DFT results

Task: estimate the r²SCAN+rVV10 result for Fr2SiTe4 (#12).
Answer: field gradient Vzz (Si) -2.33 ×10²¹ V/m² and field gradient's asymmetry (Si) 0.20

Q: What does r²SCAN+U give for CrH2P3O10 (#14)?
A: The field gradient Vzz (Cr) is -1.39 ×10²¹ V/m², the field gradient's asymmetry (Cr) is 0.19, the quadrupole coupling size (Cr) is 5.03 MHz and the highest NQR line (Cr) is 2.53 MHz.

Task: estimate the r²SCAN+rVV10 result for Tl3Pm2YSe6 (#12).
Answer: field gradient Vzz (Y) 0.47 ×10²¹ V/m² and field gradient's asymmetry (Y) 0.66

Task: estimate the DFT-r2SCAN result for PtCu2Zn5 (#139).
Answer: field gradient Vzz (Cu) 2.03 ×10²¹ V/m², field gradient's asymmetry (Cu) 0.00, quadrupole coupling size (Cu) 10.8 MHz and highest NQR line (Cu) 5.39 MHz

Task: estimate the r²SCAN+U result for RaCo(SO4)2 (#2).
Answer: field gradient Vzz (Ra) -32.4 ×10²¹ V/m², field gradient's asymmetry (Ra) 0.47, field gradient Vzz (Co) 8.91 ×10²¹ V/m², field gradient's asymmetry (Co) 0.61, quadrupole coupling size (Co) 90.5 MHz and highest NQR line (Co) 18.6 MHz

Q: What does r²SCAN+U give for PbBi2Fe2TiO9 (#35)?
A: The field gradient Vzz (Fe) is -4.74 ×10²¹ V/m², the field gradient's asymmetry (Fe) is 0.47, the field gradient Vzz (Ti) is 1.46 ×10²¹ V/m², the field gradient's asymmetry (Ti) is 0.72, the quadrupole coupling size (Ti) is 8.73 MHz and the highest NQR line (Ti) is 1.77 MHz.

Q: What does DFT-r2SCAN give for SrVO3Cl (#62)?
A: The field gradient Vzz (Sr) is -3.37 ×10²¹ V/m², the field gradient's asymmetry (Sr) is 0.27, the quadrupole coupling size (Sr) is 24.8 MHz, the highest NQR line (Sr) is 4.12 MHz, the field gradient Vzz (V) is 1.85 ×10²¹ V/m² and the field gradient's asymmetry (V) is 0.74.

Task: estimate the r²SCAN+rVV10 result for Cs2UTe4 (#139).
Answer: field gradient Vzz (Cs) -0.38 ×10²¹ V/m², field gradient's asymmetry (Cs) 0.00, quadrupole coupling size (Cs) 0.032 MHz and highest NQR line (Cs) 0.007 MHz

Q: What does DFT-r2SCAN give for Y2Pt3CuSi4 (#115)?
A: The field gradient Vzz (Y) is 3.14 ×10²¹ V/m², the field gradient's asymmetry (Y) is 0.34, the field gradient Vzz (Cu) is -0.58 ×10²¹ V/m², the field gradient's asymmetry (Cu) is 0.00, the quadrupole coupling size (Cu) is 3.09 MHz and the highest NQR line (Cu) is 1.54 MHz.

Q: What does DFT-r2SCAN give for Sc2AsSe (R-3m)?
A: The field gradient Vzz (Sc) is 0.18 ×10²¹ V/m², the field gradient's asymmetry (Sc) is 0.00, the quadrupole coupling size (Sc) is 0.984 MHz, the highest NQR line (Sc) is 0.211 MHz, the field gradient Vzz (As) is 0.38 ×10²¹ V/m² and the field gradient's asymmetry (As) is 0.00.

Task: estimate the DFT-r2SCAN result for MgRh2PdB (P4/mmm).
Answer: field gradient Vzz (Pd) -4.59 ×10²¹ V/m², field gradient's asymmetry (Pd) 0.00, quadrupole coupling size (Pd) 73.2 MHz, highest NQR line (Pd) 22.0 MHz, field gradient Vzz (B) 0.39 ×10²¹ V/m² and field gradient's asymmetry (B) 0.00

Task: estimate the DFT-r2SCAN result for RuRh4In5 (P4/mmm).
Answer: field gradient Vzz (Ru) 2.92 ×10²¹ V/m², field gradient's asymmetry (Ru) 0.00, quadrupole coupling size (Ru) 32.5 MHz and highest NQR line (Ru) 9.74 MHz